First-principles data

| compound | symmetry | system | theory | ¹²¹Sb isomer shift [mm/s] |
|---|---|---|---|---|
| cubic RhZrSb | F-43m | element: Sb | r2SCAN+rVV10, calibrated | 2.54 |